Formula, Case, Theory, Remark, d_O–In (4 nearest In) [Å], Harmonic oxygen–indium stretch constant for the 4 closest indium atoms [eV/Å²]
zinc-blende indium phosphide, "O_P defect, charge -1", HSE, "from a small supercell, whose images affect the defect strongly", 2.28, 3.4